Computed values

At the HSE06 level, the (10-10) surface of Mn3Rh2Pt (P-3m1) (3.7 Å film) shows a calculated band gap of 0.00 eV. According to HISS, the (0 1 0) face of rhombohedral ordered PbS0.6Te0.4 (R-3m) (slab thickness = 8.7 Å) has a calculated band gap of 1.78 eV. At the r2SCAN level, the (0 1 0) face of monoclinic MgZn2Te3 (Cc) (slab thickness = 13.2 Å) shows a calculated band gap of 2.43 eV. At the HISS level, the (11-20) face of rhombohedral HgZn4Se2Te3 (R3m) (slab thickness = 4.2 Å) shows a calculated band gap of 3.18 eV. According to DD-RSH-CAM, orthorhombic In2Al2GaP4As (Imm2) has a calculated band gap of 2.05 eV. According to HSE06, tetragonal Fe13Co2Ir (P4/mmm) has a calculated band gap of 0.00 eV. At the HSE06 level, orthorhombic GaAl7Sb2As6 (Pmm2) shows a calculated band gap of 1.19 eV. At the PBEsol level, the (1 1 0) face of tetragonal Pt5Al (P4/mmm) (slab thickness = 9.8 Å) shows a calculated band gap of 0.00 eV.